DFT results

Task: estimate the r²SCAN with half a core hole result for an O atom (neighbours Ga at 1.87 Å (which has 4 O), Ga at 1.88 Å (4 O), Ga at 1.91 Å (3 O); 3.16 Å from the defect) at an O vacancy (charge 0; the missing O was bonded to 2 In and 1 Ga; nearest metals Ga at 1.5 Å, In at 1.7 Å, In at 2.7 Å, Ga at 3.1 Å and Ga at 3.2 Å) in indium gallium oxide (amorphous, 1 In per 1 Ga) (remark: such values missed their lab check; a learned potential made the glass).
Answer: O K-edge absorption onset shift relative to the same atom without the defect -0.36 eV and ΔE_centroid (O K-edge XAS, relative to the same atom without the defect) 0.16 eV

Q: What does r²SCAN with a full core hole give for an O atom (neighbours Ga at 1.94 Å (which has 5 O), Zn at 1.96 Å (4 O), In at 2.21 Å (6 O), In at 2.25 Å (5 O); 2.45 Å from the defect) at an O vacancy (charge 0; the missing O was bonded to 3 In and 1 Zn; nearest metals In at 1.9 Å, In at 2.2 Å, Zn at 2.3 Å, In at 2.3 Å and Zn at 3.2 Å) in amorphous multicomponent oxide with In, Ga and Zn cations in a mole ratio of 4:2:3 (remark: such values missed their lab check; a learned potential made the glass; it may ionize in a larger cell)?
A: The O K-edge absorption onset shift relative to the same atom without the defect is -0.21 eV and the ΔE_centroid (O K-edge XAS, relative to the same atom without the defect) is -0.01 eV.

Q: What does r²SCAN with half a core hole give for an O atom (of a hydroxyl; neighbours Zn at 2.07 Å (which has 4 O), In at 2.12 Å (5 O); H at 0.981 Å; 0.98 Å from the defect) at interstitial H (charge +1; as a hydroxyl; nearest metals Zn at 2.4 Å, In at 2.7 Å, In at 2.7 Å, In at 2.7 Å and Ga at 3.4 Å) in amorphous multicomponent oxide with In, Ga and Zn cations in a mole ratio of 3:1:2 (remark: such values missed their lab check; a learned potential made the glass)?
A: The O K-edge absorption onset shift relative to the same atom without the defect is 2.40 eV and the ΔE_centroid (O K-edge XAS, relative to the same atom without the defect) is 1.73 eV.

Task: estimate the r²SCAN with half a core hole result for an O atom (neighbours Ga at 1.84 Å (which has 4 O), Zn at 2.04 Å (4 O), Zn at 2.06 Å (4 O), In at 2.20 Å (6 O); 3.68 Å from the defect) at an O vacancy (charge +2; the missing O was bonded to 2 In, 1 Ga and 1 Zn; nearest metals In at 2.0 Å, Zn at 2.2 Å, Ga at 2.3 Å, In at 2.7 Å and Zn at 3.3 Å) in amorphous multicomponent oxide with In, Ga and Zn cations in a mole ratio of 1:3:6 (remark: such values missed their lab check; a learned potential made the glass; includes a lasting rearrangement of the glass).
Answer: O K-edge absorption onset shift relative to the same atom without the defect 0.13 eV and ΔE_centroid (O K-edge XAS, relative to the same atom without the defect) 0.25 eV

Task: estimate the r²SCAN with a full core hole result for an O atom (neighbours Ga at 1.90 Å (which has 5 O), Zn at 2.16 Å (4 O), In at 2.16 Å (5 O), Zn at 2.17 Å (5 O); 2.49 Å from the defect) at an O vacancy (charge +2; the missing O was bonded to 3 In and 1 Ga; nearest metals In at 2.3 Å, In at 2.3 Å, Ga at 2.5 Å, In at 2.6 Å and In at 3.4 Å) in amorphous multicomponent oxide with In, Ga and Zn cations in a mole ratio of 5:1:3 (remark: such values missed their lab check; a learned potential made the glass).
Answer: O K-edge absorption onset shift relative to the same atom without the defect -0.11 eV and ΔE_centroid (O K-edge XAS, relative to the same atom without the defect) -0.38 eV

Task: estimate the r²SCAN with a full core hole result for an O atom (neighbours Ga at 1.89 Å (which has 4 O), In at 2.12 Å (3 O), In at 2.15 Å (5 O); 3.39 Å from the defect) at an O vacancy (charge 0; the missing O was bonded to 2 In and 2 Zn; nearest metals In at 1.5 Å, Zn at 2.3 Å, In at 2.3 Å, Zn at 3.3 Å and Ga at 3.4 Å) in amorphous InGaZnO4 of low density (5.24 g/cm³) (remark: such values missed their lab check; a learned potential made the glass).
Answer: O K-edge absorption onset shift relative to the same atom without the defect -0.61 eV and ΔE_centroid (O K-edge XAS, relative to the same atom without the defect) -0.27 eV

Q: What does r²SCAN with half a core hole give for an O atom (neighbours Ga at 1.89 Å (which has 5 O), In at 2.16 Å (5 O), In at 2.22 Å (6 O), In at 2.25 Å (5 O); 3.89 Å from the defect) at an O vacancy (charge +2; the missing O was bonded to 1 In and 2 Ga; nearest metals Ga at 2.1 Å, In at 2.3 Å, Ga at 2.8 Å, In at 3.4 Å and Ga at 3.4 Å) in indium gallium oxide (amorphous, 3 In per 1 Ga) (remark: such values missed their lab check; a learned potential made the glass; includes a lasting rearrangement of the glass)?
A: The O K-edge absorption onset shift relative to the same atom without the defect is -0.17 eV and the ΔE_centroid (O K-edge XAS, relative to the same atom without the defect) is -0.32 eV.

Q: What does r²SCAN with half a core hole give for an O atom (of a hydroxyl; neighbours Ga at 2.00 Å (which has 6 O), Ga at 2.00 Å (5 O), Ga at 2.32 Å (5 O); H at 1.006 Å; 1.01 Å from the defect) at interstitial H (charge +1; as a hydroxyl; nearest metals Ga at 2.4 Å, Ga at 2.5 Å, Ga at 2.6 Å, Ga at 2.6 Å and Ga at 2.7 Å) in amorphous Ga2O3 (remark: such values missed their lab check; a learned potential made the glass)?
A: The O K-edge absorption onset shift relative to the same atom without the defect is 0.85 eV and the ΔE_centroid (O K-edge XAS, relative to the same atom without the defect) is 0.82 eV.

Q: What does r²SCAN with a full core hole give for an O atom (neighbours Ga at 1.84 Å (which has 4 O), Zn at 2.01 Å (3 O), Zn at 2.10 Å (4 O), In at 2.21 Å (6 O); 3.74 Å from the defect) at an O vacancy (charge +2; the missing O was bonded to 3 In and 1 Zn; nearest metals In at 2.1 Å, In at 2.2 Å, Zn at 2.4 Å, In at 2.8 Å and Zn at 3.5 Å) in amorphous multicomponent oxide with In, Ga and Zn cations in a mole ratio of 1:1:2 (remark: such values missed their lab check; a learned potential made the glass; includes a lasting rearrangement of the glass)?
A: The O K-edge absorption onset shift relative to the same atom without the defect is -0.26 eV and the ΔE_centroid (O K-edge XAS, relative to the same atom without the defect) is 0.21 eV.

Q: What does r²SCAN with half a core hole give for an O atom (neighbours Zn at 1.87 Å (which has 4 O), In at 2.16 Å (6 O), In at 2.25 Å (5 O), In at 2.26 Å (5 O); 2.75 Å from the defect) at an O vacancy (charge +2; the missing O was bonded to 3 In and 1 Zn; nearest metals In at 2.2 Å, In at 2.2 Å, In at 2.4 Å, Zn at 2.9 Å and In at 3.6 Å) in amorphous multicomponent oxide with In, Ga and Zn cations in a mole ratio of 2:1:1 (remark: such values missed their lab check; a learned potential made the glass; includes a lasting rearrangement of the glass)?
A: The O K-edge absorption onset shift relative to the same atom without the defect is 0.10 eV and the ΔE_centroid (O K-edge XAS, relative to the same atom without the defect) is 0.21 eV.

Task: estimate the r²SCAN with half a core hole result for an O atom (neighbours Zn at 2.05 Å (which has 4 O), In at 2.13 Å (5 O), In at 2.13 Å (5 O), In at 2.14 Å (6 O); 2.67 Å from the defect) at an O vacancy (charge 0; the missing O was bonded to 3 In and 1 Zn; nearest metals Zn at 1.9 Å, In at 2.1 Å, In at 2.2 Å, In at 2.7 Å and Zn at 3.3 Å) in indium zinc oxide (amorphous, 1 In per 1 Zn) (remark: such values missed their lab check; a learned potential made the glass; the structure isn't a minimum in HSE06; it may ionize in a larger cell).
Answer: O K-edge absorption onset shift relative to the same atom without the defect -1.02 eV and ΔE_centroid (O K-edge XAS, relative to the same atom without the defect) -0.27 eV

Task: estimate the r²SCAN with a full core hole result for an O atom (neighbours Ga at 1.84 Å (which has 4 O), Ga at 1.89 Å (4 O), In at 2.17 Å (5 O); 2.66 Å from the defect) at an O vacancy (charge 0; the missing O was bonded to 3 Ga; nearest metals Ga at 1.6 Å, Ga at 1.6 Å, Ga at 2.4 Å, Ga at 3.2 Å and Zn at 3.4 Å) in amorphous multicomponent oxide with In, Ga and Zn cations in a mole ratio of 1:2:1 (remark: such values missed their lab check; a learned potential made the glass).
Answer: O K-edge absorption onset shift relative to the same atom without the defect -0.23 eV and ΔE_centroid (O K-edge XAS, relative to the same atom without the defect) 0.06 eV

Q: What does r²SCAN with half a core hole give for an O atom (neighbours Zn at 1.94 Å (which has 3 O), In at 2.09 Å (6 O), In at 2.16 Å (6 O); 3.1 Å from the defect) at an O vacancy (charge 0; the missing O was bonded to 1 In, 1 Ga and 1 Zn; nearest metals Zn at 1.5 Å, Ga at 1.7 Å, In at 2.7 Å, Zn at 3.2 Å and Zn at 3.4 Å) in amorphous In-Ga-Zn oxide (In:Ga:Zn = 5:1:6) (remark: such values missed their lab check; a learned potential made the glass; it may ionize in a larger cell)?
A: The O K-edge absorption onset shift relative to the same atom without the defect is -0.40 eV and the ΔE_centroid (O K-edge XAS, relative to the same atom without the defect) is 0.04 eV.

Q: What does r²SCAN with half a core hole give for an O atom (neighbours Zn at 1.94 Å (which has 4 O), Ga at 1.99 Å (5 O), In at 2.19 Å (6 O), In at 2.37 Å (6 O); 1.52 Å from the defect) at an O vacancy (charge +2; the missing O was bonded to 3 In and 1 Zn; nearest metals Zn at 2.1 Å, In at 2.2 Å, In at 2.3 Å, In at 2.3 Å and Ga at 3.4 Å) in amorphous multicomponent oxide with In, Ga and Zn cations in a mole ratio of 10:1:1 (remark: such values missed their lab check; a learned potential made the glass)?
A: The O K-edge absorption onset shift relative to the same atom without the defect is 0.28 eV and the ΔE_centroid (O K-edge XAS, relative to the same atom without the defect) is -0.38 eV.

Q: What does r²SCAN with a full core hole give for an O atom (neighbours Zn at 1.97 Å (which has 4 O), Zn at 2.00 Å (4 O), Zn at 2.05 Å (4 O), Zn at 2.16 Å (4 O); 1.97 Å from the defect) at an O vacancy (charge +2; the missing O was bonded to 2 In and 2 Zn; nearest metals Zn at 1.8 Å, Zn at 2.4 Å, In at 2.6 Å, Zn at 2.6 Å and In at 2.7 Å) in indium zinc oxide (amorphous, 1 In per 3 Zn) (remark: such values missed their lab check; a learned potential made the glass)?
A: The O K-edge absorption onset shift relative to the same atom without the defect is -0.36 eV and the ΔE_centroid (O K-edge XAS, relative to the same atom without the defect) is -0.24 eV.

Q: What does LAK with a full core hole on r²SCAN geometries give for an O atom (neighbours Zn at 1.92 Å (which has 4 O), Zn at 2.00 Å (4 O), Zn at 2.01 Å (4 O), Zn at 2.05 Å (4 O); 2.42 Å from the defect) at an O vacancy (charge +2; the missing O was bonded to 1 Ga and 3 Zn; nearest metals Zn at 2.2 Å, Zn at 2.4 Å, Ga at 2.4 Å, Zn at 2.6 Å and Ga at 3.1 Å) in amorphous multicomponent oxide with In, Ga and Zn cations in a mole ratio of 1:1:4 (remark: such values missed their lab check; a learned potential made the glass)?
A: The O K-edge absorption onset shift relative to the same atom without the defect is -0.10 eV and the ΔE_centroid (O K-edge XAS, relative to the same atom without the defect) is -0.29 eV.

Q: What does r²SCAN with a full core hole give for an O atom (neighbours In at 2.10 Å (which has 5 O), In at 2.17 Å (5 O), In at 2.27 Å (5 O), In at 2.39 Å (6 O); 2.72 Å from the defect) at an O vacancy (charge 0; the missing O was bonded to 4 In; nearest metals In at 2.0 Å, In at 2.0 Å, In at 2.4 Å, In at 2.7 Å and In at 4.0 Å) in amorphous In2O3 (remark: such values missed their lab check; a learned potential made the glass; it may ionize in a larger cell)?
A: The O K-edge absorption onset shift relative to the same atom without the defect is -0.16 eV and the ΔE_centroid (O K-edge XAS, relative to the same atom without the defect) is -0.25 eV.